DFT results

Formula  System  Functional  Remark  Result
the gas-phase dissociation NbCl4(SMe) → NbCl4 + SMe  -  ωB97M-V//ωB97X-D3(BJ)  not checked against measurements  bond dissociation energy (BDE) at 0 K 1.89 eV
amorphous TiO2 with 4.1 OH/nm²  reaction O-H* + MoO2Cl2 → O-MoO2Cl* + HCl at a full inhibitor layer of trimethoxy(propyl)silane (bound by Si(nPr)(OMe)3 + H* → SiC5H13O2* + CH4O; 2.0 per nm²), less one molecule per cell,, surface cell area 1.46 nm²  rev-vdW-DF2//r2SCAN+rVV10  not checked against measurements; one patch of a glass that a learned potential made  ΔE‡ relative to the separated reactants 0.00 eV; activation energy Ea referenced to the adsorbed state 0.97 eV; ETS(inhibited) − ETS(uninhibited), each at its best site 0.62 eV; ΔEr for forming the adsorbed products from the non-interacting reactants -0.47 eV; reaction energy from the separated reactants to the separated products -0.04 eV
reaction Ir(acac)2* + H* → Ir(acac)* + Hacac* on Si-terminated IrSi(011) (axes b < a < c)  Hacac: acetylacetone (enol), acac: acetylacetonate  optB88-vdW//rev-vdW-DF2  the same calculation in rev-vdW-DF2 missed its lab check; a much lower path may exist; only an estimate, as no saddle converged  activation barrier with respect to the separately adsorbed reactants 1.71 eV
La_Hf–V_O pair at the 180° domain wall lying in the (010) plane of the polar o-phase (Pca2₁) of Hf0.5Zr0.5O2  charge state +1, 3-fold O site, defect positions (0, 0, 0) and (0.25, -0.25, 0.25) in the cell of the nonpolar parent phase, alternating cation layers along c, tetragonal pattern and polar-layer registry preserved, 1 defect/53 Å² of wall, O atoms stay in their cation tetrahedra as the wall advances  PBEsol on r2SCAN+rVV10 geometries  not checked against measurements  clean-wall barrier for an equal wall area 0.127 eV
non-crystalline In–Ga–Zn oxide with [In]:[Ga]:[Zn] = 2:2:1  In atom (bonded to 6 O; 3.37 Å from the defect) at interstitial H (charge -1; as a hydroxyl; nearest metals Ga at 2.7 Å, In at 2.7 Å, In at 2.8 Å, In at 2.9 Å and In at 3.1 Å)  r2SCAN  not checked against measurements; a learned potential made the glass; metals trap two of the electrons, and in HSE06 such forms are almost never as stable as charge +1; without the cell's charged background, about 0.2 eV higher per unit of positive charge; with the core hole its sign may differ  initial-state In 1s core-level binding energy shift relative to the In average in the defect-free film 0.00 eV; initial-state indium 1s core-electron binding energy minus that of the same atom without the defect 0.18 eV
the reaction NH3* + F* → NH2* + HF* on Ir(111) precovered with 7.8 F per nm²  1.03 nm² cell  harmonic transition-state theory on optB88-vdW//rev-vdW-DF2  the same calculation in rev-vdW-DF2 missed its lab check on clean surfaces' barriers; a lower path, on which other bonds change too, may exist; may be too fast, as any rise to the separated fragments isn't counted  log10 of the forward rate coefficient in s⁻¹ per surface site at 200 °C, for unit coverages of the reactants -4.7; log10 of the forward rate coefficient in s⁻¹ per surface site at 300 °C, for unit coverages of the reactants -1.5; log10 of the forward rate coefficient in s⁻¹ per surface site at 400 °C, for unit coverages of the reactants 0.8
aluminum-doped Hf0.5Zr0.5O2 in the polar Pca2_1 phase, Al on 6.25% of cation sites with compensating V_O on 1.56% of O sites  coherently strained (001) film, 0% biaxial, disorder represented by one Hf15Zr15Al2O63 quasirandom cell, single ferroelectric domain, 1-axis long, 3-axis parallel to the fluorite-referenced polarization  PBEsol  not checked against measurements  substrate-clamped piezoelectric constant d33,f in the out-of-plane direction -4.08 pm/V
surface reaction SiClI(ads) → SiCl(ads) + I(ads) on C49-TiSi2(021) with Si termination (lattice parameters a < c < b)  -  RPBE//rev-vdW-DF2  not checked against measurements  reaction energy with each species adsorbed separately -0.70 eV
gas-phase ion-pair formation e⁻ + (CH2SiH3)2 → CH2SiH3⁺ (rearranged) + CH2SiH3⁻ + e⁻  parent molecule: 1,4-disilabutane  r2SCAN-D4//ωB97X-D3(BJ)  not checked against measurements  thermochemical onset at 0 K 9.46 eV
CI2 + I channel of gas-phase CI3 dissociation  -  ωB97M-V//ωB97X-D3(BJ)  not checked against measurements  bond dissociation energy (BDE) at 0 K 1.87 eV
the gas-phase dissociative ionization e⁻ + Os(OH) → Os⁺ + OH + 2 e⁻  -  B2GP-PLYP-D3(BJ)//ωB97X-D3(BJ)  not checked against measurements; includes a large, rough spin-orbit shift  thermochemical onset at 0 K 12.03 eV
the gas-phase reaction SiMe2(NMe2)2 + H2O → SiMe(NMe2)2(OH) + CH4  -  r2SCAN-D4//PBE0-D3(BJ)  not checked against measurements; the barrier from the reactants' complex may be much higher  ΔH‡ (298 K), one step, relative to separated reactants 169.9 kJ mol⁻¹
ZrO2 (Pca2₁) doped with Ti at 6.25% of the cation sublattice  coherently strained (001) film, 0% biaxial, disorder represented by one Zr30Ti2O64 quasirandom cell, single ferroelectric domain, 1-axis long, 3-axis parallel to the fluorite-referenced polarization  PBEsol  not checked against measurements  substrate-clamped piezoelectric constant d33,f in the out-of-plane direction -5.72 pm/V
CHNH(ads) → CH(ads) + NH(ads) on PtSi(011) with Si termination, axes b < a < c  -  harmonic transition-state theory on r2SCAN+rVV10//rev-vdW-DF2  the same calculation in rev-vdW-DF2 missed its lab check on barriers  log10 of the forward rate constant in s⁻¹ at 200 °C -10.4; log10 of the forward rate constant in s⁻¹ at 300 °C -6.3; log10 of the forward rate constant in s⁻¹ at 400 °C -3.4
electron-impact dissociative attachment of MoOI2 gas forming MoOI and I⁻  -  CCSD(T)//ωB97X-D3(BJ)  not checked against measurements; some of this molecule's thresholds have a large triples correction  thermochemical onset at 0 K 0.15 eV
gas-phase reaction S(OiPr)2 → SH(OiPr) + Me2CO  -  transition-state theory on CCSD(T)//PBE0-D3(BJ)  not checked against measurements  lg(k∞/s⁻¹) at T = 200 °C -10.4; lg(k∞/s⁻¹) at T = 300 °C -6.1; lg(k∞/s⁻¹) at T = 400 °C -3.2